Computed values

According to r²SCAN, a Zn atom (bonded to 4 O; 2.91 Å from the defect) at an O vacancy (charge +2; the missing O was bonded to 1 In, 1 Ga and 1 Zn; nearest metals In at 2.1 Å, Zn at 2.2 Å, Ga at 2.4 Å, Zn at 2.9 Å and Zn at 3.0 Å) in amorphous form of InGaZnO4 (remark: not checked against measurements; a learned potential made the glass; without the cell's charged background, about 0.2 eV higher per unit of positive charge; with the core hole its sign may differ) has a ΔE_B(Zn 1s, initial state) with respect to the pristine-film Zn average of -0.35 eV and an initial-state zinc 1s core-electron binding energy minus that of the same atom without the defect of 0.13 eV.